DFT results

compound, system, functional, remark, ¹⁷O quadrupole coupling constant (C_Q) [MHz], quadrupole asymmetry parameter η
amorphous Ga-Zn mixed oxide with a molar Ga-to-Zn ratio of 1:1, "O atom (bonded to 2 Ga and 1 Zn; 2.22 Å from the defect) at an O vacancy (charge +2; the missing O was bonded to 2 Ga and 2 Zn; nearest metals Ga at 1.8 Å, Ga at 2.0 Å, Zn at 2.1 Å, Zn at 2.6 Å and Zn at 3.4 Å)", r²SCAN, "such values missed their lab check; a learned potential made the glass; the sign means little, as η is near 1", 5.30, 0.91